compound & system & functional & remark & result \\
\hline
chlorinated monoclinic HfO2(-111), with 2.3 terminal Cl and 6.9 bridging Cl per nm² & surface Hf atom (bonded to 4 O and 3 Cl; 2.1 Å below the surface's top heavy atom; one of 3 alike) & r2SCAN ΔSCF on r2SCAN+rVV10 geometries & its lab check passed, but had no case like this; less sure for a transition metal in a compound & Hf 4f7/2 CLS relative to the substrate component 0.15 eV; Hf 4f7/2 CLS in the initial-state approximation, relative to the substrate peak 0.12 eV; screening component of the substrate-referenced hafnium 4f7/2 binding-energy shift 0.03 eV \\
OH-terminated α-cristobalite SiO$_2$(101) bearing 4.9 single Si–OH groups per square nanometer & Hf atom (in C7H11HfO2; bonded to 2 O and 5 C, and to O of the surface) of the adsorbed product of the step O-Hf(MeCp)2(OMe)* + H2O → O-Hf(MeCp)(OH)(OMe)* + MeCpH (earlier: Hf(MeCp)2Me(OMe) binds at O-H and loses Me as CH4), adsorbed at a surface density of 0.61 × 10¹⁴ per cm² & PBEsol ΔSCF on r2SCAN+rVV10 geometries & not checked against measurements; the product may have lower forms; less sure for a transition metal in a compound & core-level Hf 4f7/2 binding-energy shift (relative to Hf bonded to O and 11 C in gaseous Hf(MeCp)2Me(OMe)) 1.20 eV \\